First-principles data

In2CdGeSe4 in I-42m was studied in r2SCAN0 (remark: doubtful), where its calculated Eg equals 1.3 eV.
The (111) facet of Fe2Rh6B in Fm-3m (17.9 Å thick) was studied in PBEsol, where its D(E) averaged from about 0.2 eV below to about 0.2 eV above EF equals 0.780 states/eV per atom, its DOS spin polarization near EF equals 2.74 % and its largest single-site spin moment (m_max) equals 3.305 μ_B.
A magnesium-on-niobium substitution (11-fold site) in pentaniobium trisilicide in Fmmm (site fraction 1/20) was studied in TM, where its D(E) averaged from about 0.4 eV below to about 0.4 eV above EF equals 0.392 states/eV per atom.
Within PBEsol, a neutral As vacancy (next to 3 Au and 6 Ca) in CaAuAs in P31m (27-atom cell, from the pure elements) is found to have a defect formation energy of 2.4 eV.
A tin-on-niobium substitution in TiNb2Mo in Fm-3m (site fraction 1/32) was studied in r2SCAN+rVV10, where its D(E) averaged from about 0.4 eV below to about 0.4 eV above EF equals 1.281 states/eV per atom.
Within HSE06, a neutral O interstitial in TiAgF6 in P-1 (32-atom cell, from the pure elements) (remark: doubtful: it includes the strain energy of another functional's geometry) is found to have a defect formation energy of 2.6 eV.
Within vdW-DF2, BaCa2Au2 in I4/mmm is found to have a D(E) averaged from about 0.4 eV below to about 0.4 eV above EF of 0.771 states/eV per atom.
The (10-10) facet of Sc3Ru2Ir in P-3m1 (3.9 Å thick) was studied in r2SCAN+SOC, where its vacuum work function equals 2.6 eV.
Zn substituting for Cu in CuHf2Bi3 in P-4m2 (1 in 4) was studied in HSE03, where its D(E) averaged from about 0.4 eV below to about 0.4 eV above EF equals 0.458 states/eV per atom.
The (001) facet of Mg5In6Ga in Immm (13.5 Å thick) was studied in r2SCAN, where its E_surf equals 0.6 J/m².
Within HSE06, YSc2Zn in P4mm is found to have a D(E) averaged from about 0.4 eV below to about 0.4 eV above EF of 0.986 states/eV per atom.
Within rev-vdW-DF2, MgGaAlSe2STe in P1 is found to have a cell volume per atom of 26 Å³ per atom.
The (110) facet of Co2GaGe in Fm-3m (4.0 Å thick) was studied in HSE12s (remark: doubtful: it includes the strain energy of another functional's geometry), where its E_surf equals 0.2 J/m².
Within WC, TiSiC2 in Pmc21 (remark: doubtful: it includes the strain energy of another functional's geometry) is found to have an E_form of -0.1 eV per atom.
Within rev-vdW-DF2, Li2GeF6 in P42/mnm (remark: doubtful: it includes the strain energy of another functional's geometry) is found to have an E_form of -2.7 eV per atom.
Within r2SCAN+D3(BJ), a neutral Cd interstitial in Mg2Cd2Se3Te in Cm (32-atom cell) is found to have a calculated largest Eg near the Fermi energy of 0.986 eV and a calculated energy gap between occupied and unoccupied states of 0.739 eV.
Within PBEsol, Ti2NbGe6 in C222 is found to have an E_form of -0.5 eV per atom.
Within r2SCAN, Ni3PtSi4 in Pm is found to have an average distance from Ni to its 10 nearest neighbors of 2.511 Å and an average distance from Pt to its 10 nearest neighbors of 2.574 Å.
The (10-10) facet of Ca2Mg6Y in P6/mmm (7.9 Å thick) was studied in LDA (remark: doubtful), where its D(E) averaged from about 0.2 eV below to about 0.2 eV above EF equals 1.067 states/eV per atom.
The (110) surface of ZrAuZn2 in F-43m (4.5 Å film) was studied in HSE06, where its calculated Eg equals 0.0 eV.
A neutral Cu vacancy in CaCu2Zn9 in P6/mmm (36-atom cell) was studied in r2SCAN, where its average outward breathing displacement of the defect's nearest neighbours equals -0.070 Å and its greatest distance moved by any host atom equals 0.142 Å.
Within HSEsol, the (010) facet of PtSbSe in Pmn21 (10.3 Å thick) is found to have a D(E) averaged from about 0.2 eV below to about 0.2 eV above EF of 0.607 states/eV per atom.
Al4Se5S in Cm was studied in LDA, where its direction-averaged hole mass mh (harmonic mean) equals 0.593 m_0 and its energy of mixing ΔE_mix (reference states: Al2S3 and Al2Se3, both in space group Cmc21) equals 8.210 meV/atom.
A neutral vacant indium site (9-fold site) in Ni3AuIn2 in P-6m2 (36-site supercell) was studied in LDA, where its D(E) averaged from about 0.4 eV below to about 0.4 eV above EF equals 0.931 states/eV per atom.